Calculated properties

Task: estimate the r2SCAN result for CaO₈S₂Sr (R-3, rhombohedral) (+0.8% axial strain in the [0001] direction).
Answer: conduction-band effective mass 0.49 m0